Simulation summary

MACE-MPA-0 (machine-learned potential) run on Ti3GaO6 [R3, rhombohedral] finished: bulk modulus = 200 GPa
PET-MAD-S 1.6 (machine-learned potential) run on Y2Pt6Si [R-3m, rhombohedral] finished: bulk modulus = 158 GPa
DFT (PBEsol) run on Sc2InN [Cmcm, orthorhombic] finished: bulk modulus = 107 GPa
DFT (PBEsol) run on NaCl-type InSe finished: bulk modulus = 60 GPa; vs experimental value: bulk modulus 51.2 GPa (rock-salt, high-pressure phase, extrapolated to zero pressure, powder XRD)
EAM (force field) run on CoAg2Al2 [R3m] finished: bulk modulus = 120 GPa
DFT (PBEsol) run on Ca3Mg2Ga [Cmmm, orthorhombic] finished: bulk modulus = 30 GPa
EAM (force field) run on Au5Al [P-62m, hexagonal] finished: bulk modulus = 143 GPa
DFT (PBEsol) run on Pd6AuIn8 [R-3, rhombohedral] finished: bulk modulus = 112 GPa
DFT (PBEsol) run on Nb4VSn2 [R-3m, rhombohedral] finished: bulk modulus = 157 GPa
PET-MAD-S 1.6 (machine-learned potential) run on Ag5AuCu10 [Immm, orthorhombic] finished: bulk modulus = 119 GPa
DFT (PBEsol) run on ordered Ta0.5Nb0.5Mo5 [C2/m, monoclinic] finished: bulk modulus = 268 GPa
DFT (PBEsol) run on Zr3Hf2TiPd6 [Cmmm] finished: bulk modulus = 151 GPa
DFT (PBEsol) run on Ti6Co2NiPd3 [Cmmm] finished: bulk modulus = 179 GPa
EAM (force field) run on Pt6Ni5Al [C2/m, monoclinic] finished: bulk modulus = 205 GPa
DFT (PBEsol) run on HfIrCoAl [I-4m2, tetragonal] finished: bulk modulus = 206 GPa
MACE-MPA-0+D3(BJ) (machine-learned potential) run on Cs6BiSbTe6 [R3m, rhombohedral] finished: bulk modulus = 11 GPa
PET-OMat-S (machine-learned potential) run on Ta4Nb2V [P21/m, monoclinic] finished: bulk modulus = 177 GPa
MACE-MPA-0 (machine-learned potential) run on AuPO4 [I-4, tetragonal] finished: bulk modulus = 51 GPa
PET-OMAD-S (machine-learned potential) run on Sc3RuPt2 [P-3m1, trigonal] (remark: doubtful: the cell is unstable against strain in DFT) finished: bulk modulus = 143 GPa
r2SCAN meta-GGA run on AgHg2GaS2Se2 [Cm, monoclinic] finished: bulk modulus = 46 GPa
MACE-MPA-0 (machine-learned potential) run on Zr4V8W4C7N [Fmm2, orthorhombic] finished: bulk modulus = 251 GPa
SevenNet-l3i5 (machine-learned potential) run on MgNi4As2 [P42/mnm, tetragonal] finished: bulk modulus = 130 GPa
DFT (PBEsol) run on TiPtPdAu [I-4m2] finished: bulk modulus = 218 GPa
PET-OMat-S (machine-learned potential) run on InSnBi [F-43m, cubic] finished: bulk modulus = 41 GPa
DFT (PBEsol) run on In2AlAs2Sb [Cm] finished: bulk modulus = 55 GPa
PET-OMat-S (machine-learned potential) run on La2Y3PdPt [P-1, triclinic] finished: bulk modulus = 44 GPa
DFT (PBEsol) run on ZrGa2Al3 [C2/c, monoclinic] finished: bulk modulus = 96 GPa
PET-OMAD-S (machine-learned potential) run on Ti2WP2 [P4/mbm, tetragonal] finished: bulk modulus = 183 GPa
r2SCAN meta-GGA run on LaInZnTe2Se [Pm, monoclinic] finished: bulk modulus = 19 GPa
DFT (PBEsol) run on Cs2La2SSe3 [P3m1, trigonal] finished: bulk modulus = 36 GPa
AM05 run on Tl2HgBr4 [C2/m, monoclinic] (remark: doubtful: it relaxed to a cell whose proportions differ from the given one's by over 8%) finished: bulk modulus = 11 GPa
HSE06 hybrid DFT run on Ca3Bi3As2PSe2S [P1] finished: bulk modulus = 53 GPa